Calculated properties

With DFT-r2SCAN, we obtain for rhombohedral KRuF6 (potassium hexafluororuthenate(V)) (R-3m) a μ_0M (r2SCAN) of 0.00 T.
Calculations on γ-MnO(OH) (P21/c) with DFT-r2SCAN yield a density of 4.32 g/cc and an E_coh of 4.52 eV atom⁻¹. Measurements on it find a density of 4.3 g/cm³ (manganite (γ)).
Calculations on orthorhombic AsCu2S6 (Pnnm) with r2SCAN+rVV10 yield a formation energy of -0.1 eV atom⁻¹.
With DFT-PBE, we obtain for tetragonal CMnTh (P42/mmc) a net magnetization of 0.0 μB/atom.
With DFT-HSE06, we obtain for MgBe4CdAs4 (R3m) a volume of 17 Å3/atom.
With r2SCAN+rVV10, we obtain for hexagonal F6HgPb2 (P-62m) a net magnetization of 0.0 μB/atom.
With DFT-r2SCAN, we obtain for tetragonal BaGeMn (P4/nmm) a density of 5.45 g/cc, a decomposition energy (negative if stable) of -52 meV/atom, an E_coh of 3.59 eV atom⁻¹ and a total DOS at the Fermi energy of 0.10 per eV per atom.
With DFT-r2SCAN, we obtain for rhombohedral LiOsO3 (lithium osmate) (R-3) an E_coh of 5.06 eV atom⁻¹.